We ran mBEEF on the (101) face of Pt-Ni-Au compound Pt4NiAu (space group P4/mmm, No. 123) (10.7 Å slab) and found that its net magnetization is 0.28 μB/atom. We ran DFT-HSE06 on Nb2Cu3Al (space group P63/mmc) and found that its net magnetization is 0.32 μB/atom.